r2SCAN run on orthorhombic calcium nickel rhodium germanide (Ca₂Ni₂RhGe₂) [Pmma] finished: interband contribution to ε2 at 3 eV = 8.5, interband contribution to ε2 at 5 eV = 5.0
r2SCAN run on trigonal MgAgAu₂Zn₂ intermetallic [P3̄m1] finished: interband contribution to ε2 at 0.5 eV = 62, interband contribution to ε2 at 0.75 eV = 48, interband contribution to ε2 at 1 eV = 49, interband contribution to ε2 at 1.25 eV = 38, interband contribution to ε2 at 1.5 eV = 21, interband contribution to ε2 at 2 eV = 8.5
r2SCAN+rVV10 run on trigonal ordered Ba₀.₅Sr₀.₅AuSb [P3̄m1] finished: interband contribution to ε2 at 3 eV = 9.4, interband contribution to ε2 at 5 eV = 6.3
r2SCAN run on hexagonal Ti₂NiAl₃ intermetallic [P6₃/mmc] finished: interband contribution to ε2 at 0.5 eV = 58, interband contribution to ε2 at 0.75 eV = 51, interband contribution to ε2 at 1 eV = 33, interband contribution to ε2 at 1.25 eV = 25, interband contribution to ε2 at 1.5 eV = 26, interband contribution to ε2 at 2 eV = 21
r2SCAN run on orthorhombic Mg₁₄ZnGa intermetallic [Amm2] finished: interband contribution to ε2 at 0.5 eV = 170, interband contribution to ε2 at 0.75 eV = 132, interband contribution to ε2 at 1 eV = 77, interband contribution to ε2 at 1.25 eV = 54, interband contribution to ε2 at 1.5 eV = 31, interband contribution to ε2 at 2 eV = 11
r2SCAN run on SrRhZn2 [Cmcm] finished: interband contribution to ε2 at 3 eV = 7.1, interband contribution to ε2 at 5 eV = 4.1
r2SCAN run on tetragonal Zn₂GaSiAs₄ [I4̄2m] finished: interband contribution to ε2 at 0.5 eV = 19, interband contribution to ε2 at 0.75 eV = 6.9, interband contribution to ε2 at 1 eV = 4.7, interband contribution to ε2 at 1.25 eV = 4.0, interband contribution to ε2 at 1.5 eV = 3.4, interband contribution to ε2 at 2 eV = 1.5
r2SCAN+rVV10 run on monoclinic CaIn₃Bi₂ intermetallic [C2/c] finished: interband contribution to ε2 at 3 eV = 11, interband contribution to ε2 at 5 eV = 3.9
r2SCAN run on cubic MnNiPtAl intermetallic [F4̄3m] finished: interband contribution to ε2 at 3 eV = 8.9, interband contribution to ε2 at 5 eV = 6.6
r2SCAN run on tetragonal Ca₂PdAg intermetallic [P4/mmm] finished: interband contribution to ε2 at 3 eV = 3.8, interband contribution to ε2 at 5 eV = 3.6
r2SCAN run on DyAu3Al7 [R-3c] finished: interband contribution to ε2 at 0.5 eV = 20, interband contribution to ε2 at 0.75 eV = 18, interband contribution to ε2 at 1 eV = 25, interband contribution to ε2 at 1.25 eV = 31, interband contribution to ε2 at 1.5 eV = 29, interband contribution to ε2 at 2 eV = 32
r2SCAN run on BaCu2In [P63/mmc] finished: interband contribution to ε2 at 0.5 eV = 37, interband contribution to ε2 at 0.75 eV = 23, interband contribution to ε2 at 1 eV = 24, interband contribution to ε2 at 1.25 eV = 15, interband contribution to ε2 at 1.5 eV = 12, interband contribution to ε2 at 2 eV = 10
r2SCAN run on tetragonal YRh₂Zn₂ intermetallic [P4/mbm] finished: interband contribution to ε2 at 0.5 eV = 25, interband contribution to ε2 at 0.75 eV = 17, interband contribution to ε2 at 1 eV = 27, interband contribution to ε2 at 1.25 eV = 36, interband contribution to ε2 at 1.5 eV = 25, interband contribution to ε2 at 2 eV = 18
r2SCAN run on orthorhombic NiCu₅Al₆ intermetallic [Cmmm] finished: interband contribution to ε2 at 3 eV = 13, interband contribution to ε2 at 5 eV = 6.4
r2SCAN run on tetragonal thorium rhodium germanide (ThRh₂Ge₂) [I4/mmm] finished: interband contribution to ε2 at 0.5 eV = 51, interband contribution to ε2 at 0.75 eV = 39, interband contribution to ε2 at 1 eV = 21, interband contribution to ε2 at 1.25 eV = 20, interband contribution to ε2 at 1.5 eV = 21, interband contribution to ε2 at 2 eV = 18
r2SCAN run on monoclinic Au₃In₂Sn₂ intermetallic [C2/m] finished: interband contribution to ε2 at 3 eV = 8.8, interband contribution to ε2 at 5 eV = 3.8
r2SCAN run on InGa6Sn2 [C2/m] finished: interband contribution to ε2 at 0.5 eV = 113, interband contribution to ε2 at 0.75 eV = 103, interband contribution to ε2 at 1 eV = 84, interband contribution to ε2 at 1.25 eV = 79, interband contribution to ε2 at 1.5 eV = 59, interband contribution to ε2 at 2 eV = 34
r2SCAN run on tetragonal Ba₂ZnIn₇ intermetallic [P4̄m2] finished: interband contribution to ε2 at 3 eV = 14, interband contribution to ε2 at 5 eV = 4.1
r2SCAN run on tetragonal Ta₃In intermetallic [P4/mmm] finished: interband contribution to ε2 at 3 eV = 22, interband contribution to ε2 at 5 eV = 14
r2SCAN run on cubic La₂NiGa₆ intermetallic [Fm3̄m] finished: interband contribution to ε2 at 0.5 eV = 52, interband contribution to ε2 at 0.75 eV = 38, interband contribution to ε2 at 1 eV = 36, interband contribution to ε2 at 1.25 eV = 37, interband contribution to ε2 at 1.5 eV = 29, interband contribution to ε2 at 2 eV = 26
r2SCAN run on orthorhombic IrPd₅ intermetallic [Cmmm] finished: interband contribution to ε2 at 3 eV = 11, interband contribution to ε2 at 5 eV = 4.4
r2SCAN+rVV10 run on tetragonal barium silver indium antimonide (Ba₂Ag₃InSb₄) [P4̄m2] finished: interband contribution to ε2 at 0.5 eV = 8.7, interband contribution to ε2 at 0.75 eV = 7.2, interband contribution to ε2 at 1 eV = 9.4, interband contribution to ε2 at 1.25 eV = 8.7, interband contribution to ε2 at 1.5 eV = 11, interband contribution to ε2 at 2 eV = 14
r2SCAN run on tetragonal titanium cobalt germanide (TiCo₄Ge₆) [I4̄2m] finished: interband contribution to ε2 at 3 eV = 18, interband contribution to ε2 at 5 eV = 15
r2SCAN run on tetragonal Ag₂CuAl intermetallic [P4mm] finished: interband contribution to ε2 at 3 eV = 7.4, interband contribution to ε2 at 5 eV = 3.8
r2SCAN run on cubic YSc₃Fe intermetallic [Pm3̄m] finished: interband contribution to ε2 at 0.5 eV = 45, interband contribution to ε2 at 0.75 eV = 27, interband contribution to ε2 at 1 eV = 17, interband contribution to ε2 at 1.25 eV = 17, interband contribution to ε2 at 1.5 eV = 18, interband contribution to ε2 at 2 eV = 18
r2SCAN run on tetragonal Mg₂Pd₉Sn intermetallic [I4mm] finished: interband contribution to ε2 at 3 eV = 11, interband contribution to ε2 at 5 eV = 5.4
r2SCAN run on orthorhombic Y₆Rh₅Pt intermetallic [Cmmm] finished: interband contribution to ε2 at 3 eV = 9.5, interband contribution to ε2 at 5 eV = 8.7
r2SCAN+rVV10 run on monoclinic La₃NSe₂ [C2/c] finished: interband contribution to ε2 at 0.5 eV = 14, interband contribution to ε2 at 0.75 eV = 8.1, interband contribution to ε2 at 1 eV = 8.0, interband contribution to ε2 at 1.25 eV = 4.3, interband contribution to ε2 at 1.5 eV = 3.0, interband contribution to ε2 at 2 eV = 1.7
r2SCAN run on tetragonal SrMgZnGa₂ intermetallic [I4̄m2] finished: interband contribution to ε2 at 0.5 eV = 25, interband contribution to ε2 at 0.75 eV = 18, interband contribution to ε2 at 1 eV = 13, interband contribution to ε2 at 1.25 eV = 12, interband contribution to ε2 at 1.5 eV = 14, interband contribution to ε2 at 2 eV = 21
r2SCAN run on PtAu4Zn5 [P4/mmm] finished: interband contribution to ε2 at 0.5 eV = 77, interband contribution to ε2 at 0.75 eV = 29, interband contribution to ε2 at 1 eV = 18, interband contribution to ε2 at 1.25 eV = 11, interband contribution to ε2 at 1.5 eV = 6.5, interband contribution to ε2 at 2 eV = 6.0
r2SCAN run on hexagonal V₂AsN [P6₃/mmc] finished: interband contribution to ε2 at 0.5 eV = 52, interband contribution to ε2 at 0.75 eV = 44, interband contribution to ε2 at 1 eV = 30, interband contribution to ε2 at 1.25 eV = 37, interband contribution to ε2 at 1.5 eV = 36, interband contribution to ε2 at 2 eV = 27
r2SCAN+rVV10 run on tetragonal thallium telluride (Tl₅Te₃) [I4/mcm] finished: interband contribution to ε2 at 0.5 eV = 12, interband contribution to ε2 at 0.75 eV = 9.1, interband contribution to ε2 at 1 eV = 11, interband contribution to ε2 at 1.25 eV = 13, interband contribution to ε2 at 1.5 eV = 8.3, interband contribution to ε2 at 2 eV = 17